When C_{N}–Va_{N} in beta-silicon nitride (No. 176) (charge +1, spin 1/2, on the N site with 3 Si at a mean 1.74 Å and the N site with 3 Si at a mean 1.74 Å, about C1 symmetry, nucleus: N with 3 Si at 1.73 to 1.74 Å, 2.89 Å from the atom with the most spin) is calculated with hybrid DFT (HSE06) (remark: this charge is never the stable one), the isotropic hyperfine parameter A_iso of ¹⁴N is 4.34 MHz, the axial part b of the ¹⁴N hyperfine interaction (A∥ = a_iso + 2b) is 1.14 MHz, the ¹⁴N quadrupole coupling constant e²qQ/h is -2.29 MHz, the quadrupolar asymmetry parameter η_Q is 0.12, the Voronoi spin population of the atom is 0.020 electrons and the local s-channel spin population (PAW-sphere projection) is 0.002 electrons.
We ran r²SCAN on HSE06 geometries on Fᵢ–Fᵢ in gallium(III) nitride (GaN) (charge -1, spin 1/2, about Cs symmetry, nucleus: N with 3 Ga at 1.90 to 1.96 Å, with the most spin) (remark: in a test radical the isotropic part was over 25% off the all-electron value) and found that its isotropic hyperfine parameter A_iso of ¹⁴N is 58.6 MHz and its axial part b of the ¹⁴N hyperfine interaction (A∥ = a_iso + 2b) is 39.7 MHz.
When O_{N}–Va_{Si} in disilicon dinitride oxide (Si₂N₂O) (No. 36) (charge -2, spin 1/2, about C1 symmetry, nucleus: N with 2 Si at 1.64 Å, 2.73 Å from the atom with the most spin) is calculated with r²SCAN on HSE06 geometries (remark: in a test radical the isotropic part was over 25% off the all-electron value), the isotropic hyperfine parameter A_iso of ¹⁴N is 41.7 MHz and the axial part b of the ¹⁴N hyperfine interaction (A∥ = a_iso + 2b) is 9.91 MHz.
When N_{O}–Hᵢ in hafnium orthosilicate (HfSiO₄) (No. 141) (charge +1, spin 1/2, about C1 symmetry, nucleus: N with 1 H at 1.03 Å, 1 Si at 1.75 Å and 2 Hf at 2.23 to 2.69 Å, part of the defect and with the most spin) is calculated with r²SCAN on HSE06 geometries (remark: this charge is never the stable one; in a test radical the isotropic part was over 25% off the all-electron value), the isotropic hyperfine parameter A_iso of ¹⁴N is 47.1 MHz and the axial part b of the ¹⁴N hyperfine interaction (A∥ = a_iso + 2b) is 37.0 MHz.
When the Mg_{Al} defect in aluminum nitride (AlN) (charge 0, spin 1/2, about C3v symmetry, nucleus: N with 3 Al at 1.91 Å and 1 Mg at 2.25 Å, with the most spin) is calculated with DD-PBE0 on HSE06 geometries, the isotropic hyperfine parameter A_iso of ¹⁴N is 16.2 MHz, the axial part b of the ¹⁴N hyperfine interaction (A∥ = a_iso + 2b) is 31.2 MHz, the ¹⁴N quadrupole coupling constant e²qQ/h is 5.18 MHz and the Voronoi spin population of the atom is 0.658 electrons.
When N on O's site next to N on O's site in monoclinic HfO2 (P21/c) (charge +1, spin 1/2, on the O site with 3 Hf at a mean 2.08 Å and the O site with 3 Hf at a mean 2.08 Å, about C1 symmetry, nucleus: N with 1 N at 1.36 Å and 3 Hf at 2.19 to 2.20 Å, part of the defect, 1.36 Å from the atom with the most spin) is calculated with hybrid DFT (HSE06), the isotropic hyperfine parameter A_iso of ¹⁴N is 3.69 MHz, the axial part b of the ¹⁴N hyperfine interaction (A∥ = a_iso + 2b) is 12.7 MHz, the Voronoi spin population of the atom is 0.240 electrons, the local s-channel spin population (PAW-sphere projection) is 0.004 electrons and the integrated p spin density inside the atomic PAW sphere is 0.150 electrons.
When Au_{Si}–N_{Si} in silicon (Si) (charge -1, spin 1/2, about Cs symmetry, nucleus: N with 3 Si at 1.84 Å, part of the defect, 3.07 Å from the atom with the most spin) is calculated with DD-PBE0 on HSE06 geometries, the isotropic hyperfine parameter A_iso of ¹⁴N is 0.30 MHz, the axial part b of the ¹⁴N hyperfine interaction (A∥ = a_iso + 2b) is 0.32 MHz, the ¹⁴N quadrupole coupling constant e²qQ/h is -3.09 MHz and the Voronoi spin population of the atom is 0.007 electrons.
We ran DD-PBE0 on HSE06 geometries on the Nᵢ defect in β-gallium(III) oxide (charge +2, spin 1/2, about C1 symmetry, nucleus: N with 2 O at 1.30 to 1.35 Å and 1 Ga at 1.98 Å, part of the defect and with the most spin) and found that its isotropic hyperfine parameter A_iso of ¹⁴N is 45.2 MHz, its axial part b of the ¹⁴N hyperfine interaction (A∥ = a_iso + 2b) is 39.8 MHz, its ¹⁴N quadrupole coupling constant e²qQ/h is 4.98 MHz and its Voronoi spin population of the atom is 0.637 electrons.
When N on O's site next to interstitial H in anatase TiO2 (I41/amd) (charge +1, spin 1/2, about Cs symmetry, nucleus: N with 1 H at 1.03 Å and 3 Ti at 2.07 to 2.47 Å, part of the defect and with the most spin) is calculated with PBEsol on HSE06 geometries (remark: this charge is never the stable one), the isotropic hyperfine parameter A_iso of ¹⁴N is 17.3 MHz, the axial part b of the ¹⁴N hyperfine interaction (A∥ = a_iso + 2b) is 33.1 MHz, the ¹⁴N quadrupole coupling constant e²qQ/h is 4.49 MHz and the Voronoi spin population of the atom is 0.672 electrons.
We ran hybrid DFT (HSE06) on N_{O}–Sn_{Si} in alpha-quartz silicon dioxide (No. 154) (charge 0, spin 1/2, about C1 symmetry, nucleus: N with 1 Si at 1.71 Å and 1 Sn at 1.99 Å, part of the defect and with the most spin) and found that its isotropic hyperfine parameter A_iso of ¹⁴N is 22.2 MHz, its axial part b of the ¹⁴N hyperfine interaction (A∥ = a_iso + 2b) is 40.6 MHz, its ¹⁴N quadrupole coupling constant e²qQ/h is 4.95 MHz, its quadrupolar asymmetry parameter η_Q is 0.74, its Voronoi spin population of the atom is 0.915 electrons and its local s-channel spin population (PAW-sphere projection) is 0.019 electrons.
We ran hybrid DFT (HSE06) on the Va_{N} defect in boron nitride (BN) (No. 216) (charge 0, spin 1/2, about D2d symmetry, nucleus: N with 4 B at 1.56 Å, 2.9 Å from the atom with the most spin, mean of 2 alike) and found that its isotropic hyperfine parameter A_iso of ¹⁴N is 0.36 MHz, its axial part b of the ¹⁴N hyperfine interaction (A∥ = a_iso + 2b) is 0.15 MHz, its ¹⁴N quadrupole coupling constant e²qQ/h is -0.10 MHz, its quadrupolar asymmetry parameter η_Q is 0.29 and its Voronoi spin population of the atom is 0.000 electrons.
We ran hybrid DFT (HSE06) on the N_{O} defect in IGZO (InGaZnO₄) (No. 10) (Ga and Zn ordered in rows, charge +1, spin 1, on the O site with 2 Ga and 2 Zn at a mean 1.99 Å, about Cs symmetry, nucleus: N with 1 Ga at 1.95 Å and 2 Zn at 2.04 to 2.05 Å, part of the defect and with the most spin) (remark: this charge is never the stable one) and found that its isotropic hyperfine parameter A_iso of ¹⁴N is 17.7 MHz, its axial part b of the ¹⁴N hyperfine interaction (A∥ = a_iso + 2b) is -18.5 MHz, its ¹⁴N quadrupole coupling constant e²qQ/h is -5.10 MHz, its quadrupolar asymmetry parameter η_Q is 0.05, its Voronoi spin population of the atom is 1.502 electrons and its local s-channel spin population (PAW-sphere projection) is 0.033 electrons.
We ran hybrid DFT (HSE06) on N_{C}–Hᵢ in 4H-silicon carbide (4H polytype, charge +1, spin 1/2, on the quasi-cubic site of C, about Cs symmetry, nucleus: N with 4 Si at 1.89 to 1.92 Å, part of the defect, 2.3 Å from the atom with the most spin) (remark: this charge is never the stable one) and found that its isotropic hyperfine parameter A_iso of ¹⁴N is 7.45 MHz, its axial part b of the ¹⁴N hyperfine interaction (A∥ = a_iso + 2b) is 1.26 MHz, its ¹⁴N quadrupole coupling constant e²qQ/h is -0.11 MHz, its quadrupolar asymmetry parameter η_Q is 0.66, its Voronoi spin population of the atom is 0.022 electrons and its local s-channel spin population (PAW-sphere projection) is 0.003 electrons.